Computed values

crystal	symmetry	case	theory	remark	result
hydroxylated m-HfO2 (001) with bridging OH at 7.6 per nm²	-	recoil ejection of Hf from the surface, Hf sitting 1.70 Å below the top atom, 6-fold coordinated to substrate O, kicked straight out along the normal, lateral cell area 1.06 nm², 0 K	r2SCAN molecular dynamics	not checked against measurements; may be off, as the trajectory didn't conserve energy well; it passes close to another atom; from the kinematics of one elastic head-on hit from behind, so not a sputtering threshold	minimum incident He ion energy to reach the recoil threshold 143 eV; minimum incident Ne ion energy to reach the recoil threshold 33.6 eV; minimum incident Ar ion energy to reach the recoil threshold 20.5 eV; minimum incident Kr ion energy to reach the recoil threshold 14.1 eV; minimum incident Xe ion energy to reach the recoil threshold 12.5 eV; threshold electron energy for knock-on ejection 620 keV
gaseous Mn(allyl)2	-	name: bis(allyl)manganese	binary-encounter-Bethe (BEB) theory on G0W0 levels//ωB97X-D3(BJ)	not checked against measurements; a ground state's spin is unsure	electron-impact TICS at 8 eV 0.172 Å²; electron-impact TICS at 10 eV 1.01 Å²; electron-impact TICS at 12 eV 2.14 Å²; electron-impact TICS at 15 eV 4.49 Å²; electron-impact TICS at 20 eV 8.92 Å²; electron-impact TICS at 30 eV 15.3 Å²
surface decomposition of AlFI* to AlF* + I* on the Al termination of Ni2Al3(10-11)	-	-	rev-vdW-DF2	this method missed its lab check	activation energy (Ea) relative to the adsorbed reactant state 0.27 eV
Co on W sites at the (211) twin boundary in C11b WSi2	-	Γ = 1/0.85 atoms/nm²	RPBE	not checked against measurements	lowest segregation energy, referenced to a substitutional site in bulk WSi2 (negative values favour segregation) -0.85 eV
Sb diffusion along the Σ5(310)[001] STGB in fcc Rh	-	-	r2SCAN	this method missed its lab check	Em(Sb_Rh–V_Rh) along [001] 1.29 eV; Em(Sb_Rh–V_Rh) along [1-30] 1.33 eV; energy barrier for Sb interstitial or interstitialcy migration along [1-30] 0.61 eV
clean Pd(111)	-	C atom (bonded to O and Mo; one of 3 alike) of intact adsorbed Mo(CO)6, surface concentration Γ = 0.95 nm⁻²	r2SCAN on r2SCAN+rVV10 geometries	at best metastable, as a reacted form is lower	ground-state QTAIM charge of C 0.93 e; Q_Bader of C (final state, incl. core-hole charge) 0.29 e; adsorbate Bader electron gain in the core-hole state (overstates charge transfer) 0.90; initial-state C 1s CLS range over like atoms (max − min) 0.11 eV
orthorhombic antimony(III) selenide	No. 62	fluorine dopant on a selenium site, 4c Wyckoff site, 3 Sb neighbors, mean distance 2.87 Å	DD-RSH-CAM	this method missed its lab check	(−1/+1) charge transition level above the VBM 1.11 eV; (−1/+1) charge transition level below the CBM 0.26 eV
β-trisilicon tetranitride	-	carbon dopant on a silicon site complexed with a nitrogen monovacancy, N sublattice position coordinated by 3 Si atoms, mean separation 1.74 Å, total spin magnetization 1 μB (charge state -2), 0 μB (charge state -3), metastable state of the -2 defect	DD-r2SCAN	it has rearranged away from the named sites; the same atoms are lower as another defect	(−3/−2) charge transition level above the VBM 4.42 eV; (−3/−2) charge transition level below the CBM 2.53 eV
In-Ga-Zn oxide (amorphous, 1:4:1 metal atomic ratio)	-	O atom (bonded to 3 Ga; 3.19 Å from the defect) at an O vacancy holding one H (charge +1; as H on metal; the missing O was bonded to 1 In, 1 Ga and 1 Zn; nearest metals Ga at 1.9 Å, In at 2.2 Å, Zn at 2.2 Å, Ga at 3.4 Å and Ga at 3.6 Å)	r2SCAN	such values missed their lab check; a learned potential made the glass	C_Q (e²qQ/h) of ¹⁷O 6.05 MHz; ηQ 0.12
amorphous InGaZnO4 surface with OH at an areal density of 6.9 nm⁻²	-	C atom (bonded to H, 2 C and Pt) of intact adsorbed Pt(MeCp)Me3, surface concentration Γ = 0.86 nm⁻²	PBEsol ΔSCF on r2SCAN+rVV10 geometries	its lab check passed, but had no case like this; one small patch, and a learned potential made the glass; the surface is metastable, as it has a lower form; partly dissociated, with a bond stretched by over 18%; a bond of the surface opens	C 1s core-level binding energy (CLBE, from the surface's pre-adsorption vacuum level, aligned to one measured peak) 288.72 eV
2H-aluminium nitride	-	carbon dopant on an aluminum site, net magnetization 0 μB (q = +1), 1 μB (q = 0)	r2SCAN	one vibration describes it poorly; such values missed their lab check	S (q = +1, from the q = 0 geometry) 17; effective vibrational energy ħΩ of the charge +1 state along the +1/0 configuration coordinate 70 meV; effective vibrational energy ħΩ of the charge 0 state along the +1/0 configuration coordinate 40 meV; luminescence band width at 0 K for capture of a hole by the defect with charge 0 0.46 eV
hafnium zirconate	No. 7	carbon dopant on an oxygen site complexed with a silicon dopant on a hafnium site, polar orthorhombic phase, Hf and Zr in alternate (001) planes, charge -1, spin 1/2, on the O site with 2 Hf and 2 Zr at a mean 2.19 Å, about C1 symmetry, nucleus: O with 2 Zr at 2.12 to 2.26 Å and 2 Hf at 2.15 to 2.29 Å, 2.79 Å from the atom with the most spin	HSE06	this charge is never the stable one	p contribution to the site's PAW-sphere spin magnetisation 0.016 electrons
monoclinic gallia	-	silicon dopant on a gallium site complexed with an oxygen self-interstitial, charge -1, at a 4-fold site of Ga, C1 symmetry, local vibrational mode: the 3rd highest of 3	r2SCAN	the structure may be metastable in r2SCAN; may lie within the host's longitudinal optical band	mode kinetic energy fraction on O at 1.71 Å from the defect's Si 0.61; mode kinetic energy fraction on O at 2.34 Å from the defect's O 0.10; kinetic energy distribution (KED) fraction for the O atom in the defect 0.09; kinetic energy distribution (KED) fraction for the Si atom in the defect 0.09
H–Ge(100)(2×1) with one Ge–H bond per dimer atom	-	band of the rock of CH3 bonded to N (mixed with the antisymmetric deformation of CH3 bonded to N; the highest in wavenumber of 3 such; 3 modes per cell) at the reacting site after the step Ge-H* + Hf(NMe2)4 → Ge-Hf(NMe2)3* + HNMe2, simulation cell of 1.3 nm²	r2SCAN+rVV10	not checked against measurements; the product may have lower forms	IR band intensity per simulation cell (electric field along the surface normal) 14 km/mol
hexagonal Al3Zr4	No. 191	vacancies created by randomly removing Zr atoms, 6.2 per 100 lattice sites, i.e. 11% of the Zr sublattice, ferromagnetic initialization	PBEsol	many defects may have changed form on relaxing; relaxed without spin	approx. Zr share of PDOS(EF) 95 %; approx. Al share of PDOS(EF) 5 %
In-Ga-Zn oxide (amorphous, 5:1:3 metal atomic ratio)	-	O atom (bonded to 2 In and 1 Ga at 1.87 to 2.16 Å), non-defective cell, melt-quench realization 6	r2SCAN	such values missed their lab check; a learned potential made the glass	C_Q (e²qQ/h) of ¹⁷O 5.49 MHz; ηQ 0.32